First-principles data

1. Im-3m Na(110) on Fd-3m MgCu2(110), fit 2: r²SCAN+rVV10 work of separation per unit area 1.24 J/m^2, closest atomic contact across the interface 2.78 angstrom, CPD -1.23 eV
2. Ag(001) on top of AlF3(10−10): r²SCAN+rVV10 (remark: this method failed a lab check: a work of adhesion's change between two substrates) interface separation energy 0.220 J/m^2, adhesion work (no more than twice the surface energy of the metal) 0.220 J/m^2, Young–Dupré contact angle 146 degrees
3. Fm-3m Pd(100) on R-3m Ca2PI(10-14): r²SCAN+rVV10 closest atomic contact across the interface 2.30 angstrom, interface dipole potential 2.24 eV
4. AgMg(110) on top of La2O3(0001): r²SCAN+rVV10 (remark: this method failed a lab check: a work of adhesion's change between two substrates) interface separation energy 1.02 J/m^2, adhesion work (no more than twice the surface energy of the metal) 1.02 J/m^2, Young–Dupré contact angle 93.4 degrees
5. film of tetragonal YSi2(001) on D03 Fe3Al(100): r²SCAN+rVV10 work of separation per unit area 4.37 J/m^2, closest atomic contact across the interface 2.37 angstrom, CPD 0.556 eV
6. cubic ScPt3(100)/monoclinic As2Te3(100) interface: r²SCAN+rVV10 with HSE06 band edges (remark: this method failed a lab check: a barrier's change between two metals on one substrate) n-SBH 0.466 eV, p-SBH 0.199 eV
7. film of rock-salt MgO(100) on tetragonal SnO2(110): r²SCAN+rVV10 work of separation per unit area 1.16 J/m^2, closest atomic contact across the interface 1.98 angstrom, interface dipole potential -1.93 eV
8. rhombohedral As(0001)/tetragonal Cu2HgGeS4(110) interface: r²SCAN+rVV10 with HSE06 band edges (remark: this method failed a lab check: a barrier's change between two metals on one substrate) n-SBH 0.0676 eV, p-SBH 1.02 eV